* Co$_{2}$LaGeSi (I4mm), (110)-plane biaxial strain: -0.75%: MACE-MPA-0 (machine-learned potential) strain energy 1.329 meV/atom, mean in-plane normal stress in the tension-positive convention -1.731 GPa
* ZrAsBr, sheet, +2.4% uniaxial strain in its plane, at right angles to a shortest lattice vector: PET-OMat-S (machine-learned potential) strain energy 3.630 meV/atom, σ$_{2D}$ (uniaxial, tensile positive) 1.102 N/m
* Al$_{2}$InN$_{3}$ (Cm), (100)-plane biaxial strain: +0.8%: DFT (PBE) strain energy 1.401 meV/atom, mean in-plane normal stress in the tension-positive convention 2.383 GPa
* Ti3Co2NiSi3 (Amm2), +3% uniaxial strain along [100]: PET-OMat-S (machine-learned potential) strain energy 5.611 meV/atom, uniaxial tensile stress (negative in compression) 4.816 GPa
* high quartz (SiO$_{2}$), uniaxial strain ε = +1% along [0001]: BKS (force field) strain energy 0.450 meV/atom, uniaxial tensile stress (negative in compression) 1.058 GPa
* ZrHfAs$_{4}$ (Pmn2$_{1}$), (100)-plane biaxial strain: +1.5%: MACE-MPA-0 (machine-learned potential) strain energy 5.272 meV/atom, mean in-plane normal stress in the tension-positive convention 2.892 GPa
* MgCaGe (F$\bar{4}$3m), (111)-plane biaxial strain: -1%: SevenNet-0 (machine-learned potential) strain energy 1.115 meV/atom, mean in-plane normal stress in the tension-positive convention -0.689 GPa
* Li$_{6}$CS (P$\bar{6}$m2), (0001)-plane biaxial strain: +3%: PET-OMat-S (machine-learned potential) strain energy 7.578 meV/atom, mean in-plane normal stress in the tension-positive convention 3.096 GPa
* In$_{10}$SbP$_{3}$As$_{6}$ (P1), under +4.5% shear between [001] and [100]: DFT (PBEsol) strain energy 5.605 meV/atom, shear component of the stress tensor 1.502 GPa
* wurtzite CuH, (10$\bar{1}$0)-plane biaxial strain: +1%: DFT (PBE) strain energy 0.782 meV/atom, mean in-plane normal stress in the tension-positive convention 1.633 GPa
* TiZrBa$_{2}$O$_{6}$ (Fm$\bar{3}$m), (001)-plane biaxial strain: -1%: DFT (PBEsol) strain energy 3.133 meV/atom, mean in-plane normal stress in the tension-positive convention -3.783 GPa
* Ru$_{4}$GeSi$_{3}$ (R3), (0001)-plane biaxial strain: -4.5%, cell clamped out of plane: DFT (PBEsol) strain energy 104.5 meV/atom, mean in-plane normal stress in the tension-positive convention -30.94 GPa
* kesterite SnZnCu$_{2}$Se$_{4}$, -2.25% axial strain along [001] at fixed cross-section: DFT (PBEsol) strain energy 3.073 meV/atom, uniaxial tensile stress (negative in compression) -1.895 GPa
* In$_{6}$IrSi$_{2}$O$_{8}$ (Fm$\bar{3}$m), (001)-plane biaxial strain: -3.6%, cell clamped out of plane: DFT (PBE) strain energy 32.22 meV/atom, mean in-plane normal stress in the tension-positive convention -9.646 GPa
* InBN$_{2}$ (Cm), uniaxial strain ε = +3% along [010]: DFT (r2SCAN) strain energy 14.73 meV/atom, uniaxial tensile stress (negative in compression) 13.75 GPa
* Sn$_{2}$In$_{2}$Au (Aea2), (001)-plane biaxial strain: +4.5%: DFT (PBEsol) (remark: doubtful) strain energy 9.935 meV/atom